Si(100)-(2×1):F with one F per dimer atom, etch step (*Si)2(*SiF)Si• + CH2F2(g) → (*Si)2(*SiF)SiF + CH2F(g) (the dangling bond taking F from CH2F2), cell area 1.18 nm²; HSE06-D3(BJ)//r2SCAN+rVV10 (remark: its k-points omit Γ, so the gap may be too wide); calculated initial thin-slab band gap including surface states 1.44 eV; slab valence band maximum (VBM) including surface states, relative to vacuum, before reaction -6.73 eV; position of the slab's lowest empty level prior to reaction, with the vacuum level set to zero -5.29 eV; calculated electronic gap of the thin product slab (surface states included, no gas-phase products present) 1.88 eV; E_HOMO − E_vac of the slab (after the step, any gaseous product desorbed) -7.14 eV; lowest unoccupied eigenvalue of the reacted slab, referenced to the vacuum level, with no gas-phase products present -5.25 eV
amorphous SiO2 with 4.1 Si-CH3 per nm², etch step (*O)2Si(CH3)2 + HF(g) + H2O(g) → (*O)SiF(CH3)2 + *OH + H2O(g) (HF breaking the Si-O back bond, with H2O as the proton's relay), at the Si that starts bonded to O at 1.64, O at 1.65, C at 1.84 and C at 1.85 Å, whose 1.65 Å bond breaks, 1.45 nm² cell; HSE06-D3(BJ)//r2SCAN+rVV10 (remark: may include the release of crowding strain; one patch of a glass that a learned potential made; one site of one small amorphous model); calculated electronic gap of the thin product slab (surface states included, no gas-phase products present) 6.92 eV; E_HOMO − E_vac of the slab (after the step, any gaseous product desorbed) -8.02 eV; lowest unoccupied eigenvalue of the reacted slab, referenced to the vacuum level, with no gas-phase products present -1.10 eV